When N on O's site with added F near the interface of amorphous Al2O3 on amorphous InGaZnO4 (6.5 Å into the amorphous InGaZnO4 from interface 1) is calculated with HISS (remark: one site in one model; includes a wider rearrangement of the stack; a lower state of another sort isn't counted; an unsure charge correction; its depth differs with its charge; not checked against measurements), the energy required to remove the F atom to a free neutral atom at fixed defect charge +5 is 3.08 eV and the Eb(F) at EF = midgap of a-InGaZnO4 (vs. free F atom, Eb > 0 means bound) is 3.95 eV.